DFT-PBEsol run on ordered SnS0.5Se1.5, nanosheet (remark: doubtful) finished: EA = 5.16 eV
PET-OMat-S (machine-learned potential) run on LaMn4Ga8 [I4/mmm] finished: lowest zone-center optical phonon frequency (negative if imaginary) = 91.01 cm⁻¹